Simulation summary

According to PBE+D3, hexagonal tripotassium antimonide has an electron band mass of 0.11 mₑ.